First-principles data

According to PBE, Hf2 Na1 O6 Sc1 (Pmm2, No. 25) (in the NaLuHf2O6 lattice) (remark: doubtful) has an electron band mass of 0.89 mₑ.
According to PBEsol, Ga3Al2P4As (Cm) (+3% uniaxial strain along [001], other dimensions held) (remark: doubtful) has an electron band mass of 0.35 mₑ.
According to PBE, Co1 Na2 O4 Sn1 (C2/m, No. 12) (under biaxial strain of +2% in the (001) plane, other dimensions fixed) (remark: doubtful: the gap is so narrow that the bands may be inverted) has an electron band mass of 0.69 mₑ.
According to GFN1-xTB (tight binding), 6H-SiC (ε_[11-20] = +1%, uniaxial) has an electron band mass of 0.61 mₑ. In the lab, unstrained SiC (6H, P63mc) shows an electron mass of 0.69 m_e.
At the PBE level, As1 Ba1 Cd1 F1 (P4/nmm, No. 129) shows an electron band mass of 0.24 mₑ.
According to LDA, Hg1 Pb4 S6 Sn1 (P-3m1, No. 164) has an electron band mass of 0.16 mₑ.
According to PBE, Li2NbBiO6 (R3) (-1% uniaxial strain along [0001]) has an electron band mass of 0.64 mₑ.
At the optB88-vdW level, Ba2 O6 Sn1 Zr1 (Fm-3m, No. 225) shows an electron band mass of 0.45 mₑ.
According to PBE+D3(BJ), O2 Pb1 Sn1 (P4mm, No. 99) (ε_[001] = -2%, uniaxial) has an electron band mass of 0.25 mₑ.
At the PBE+D3(BJ) level, ordered InP0.625As0.375 (Pm, No. 6) (remark: doubtful: the gap is so narrow that the bands may be inverted) shows an electron band mass of 0.02 mₑ.
According to GFN1-xTB (tight binding), Ge5Si (Imm2) (+1.5% biaxial strain in the (001) plane, other dimensions held) (remark: doubtful: the gap is so narrow that the bands may be inverted) has an electron band mass of 0.01 mₑ.
According to PBE, TlCuO (Cmcm) (remark: doubtful: it relaxed to a cell whose proportions differ from the given one's by over 8%) has an electron band mass of 0.20 mₑ.
At the PBE+D3(BJ) level, beta-InSe (P63/mmc) (-3% biaxial strain in the (0001) plane) shows an electron band mass of 0.10 mₑ. In the lab, unstrained InSe (phase not stated) shows an electron mass of 0.143 m_e.
According to PBEsol, Ba1 O6 Sr1 Ti2 (Pm, No. 6) (ε_[010] = +1.5%, uniaxial) (remark: doubtful: the cells may differ in a second way, such as a distortion that only some of them made, so their differences needn't come from the stated change) has an electron band mass of 0.58 mₑ.
According to mBJ, O3 Sn1 Zn1 (Ibam, No. 72) has an electron band mass of 0.44 mₑ.
According to PBE+D3(BJ), HfZrCl8 (P-1) (-3.6% biaxial strain in the (100) plane) has an electron band mass of 3.99 mₑ.
According to PBE, ordered Sn0.25Si0.75C (P-43m, No. 215) (+1.6% uniaxial deformation along [111], cell otherwise fixed) has an electron band mass of 0.54 mₑ.
At the PBEsol level, Ba1 Hf1 O6 Pb1 Sr1 (P42/mmc, No. 131) (remark: doubtful) shows an electron band mass of 0.28 mₑ.
According to PBE, ordered Sn0.25Si0.75O2 (C2, No. 5) ((001) in-plane biaxial strain of +2%) has an electron band mass of 0.83 mₑ.
At the LDA level, ZnCd2Se2Te (P3m1) (remark: doubtful: the gap is so narrow that the bands may be inverted) shows an electron band mass of 0.03 mₑ.
According to PBE, B4 Ga1 P5 (Cm, No. 8) has an electron band mass of 0.30 mₑ.
According to LDA (VWN), a sheet of Mo2SSe3 has an electron band mass of 0.50 mₑ.
At the PBE level, Al1 In1 O3 (Cm, No. 8) (ε_[001] = -2.25%, uniaxial) shows an electron band mass of 0.26 mₑ.
According to PBEsol, Bi1 Li2 O6 V1 (R3, No. 146) (in the Li2BiNbO6 lattice) has an electron band mass of 1.33 mₑ.
At the revPBE level, LaTeF (P4/nmm) shows an electron band mass of 0.43 mₑ.
According to PBE, ordered Sc0.6In0.4N (R-3m, No. 166) has an electron band mass of 0.62 mₑ.
According to PBEsol, Al1 Ga1 In2 O6 (P-6m2, No. 187) (ε_[0001] = +1.6%, uniaxial) has an electron band mass of 0.23 mₑ.
At the optB88-vdW level, W3MoSSe7 (P3m1) (+1% biaxial strain in the (0001) plane) shows an electron band mass of 0.48 mₑ.
According to mBJ, SnSiO4 (C2) (-2.4% biaxial strain in the (010) plane) has an electron band mass of 0.90 mₑ.
At the PBEsol level, β-Ge3N4 ((0001) in-plane biaxial strain of +1%) shows an electron band mass of 0.23 mₑ.
At the PBEsol level, Ga1 P1 (ε_[110] = +1%, uniaxial) shows an electron band mass of 0.31 mₑ. Measurements on unstrained Ga1 P1 (zincblende, F-43m) find an electron mass of 0.35 m_e (X minimum).
According to rev-vdW-DF2, Ge1 Sc4 Te7 (P-3m1, No. 164) ((0001) in-plane biaxial strain of -0.8%) has an electron band mass of 0.56 mₑ.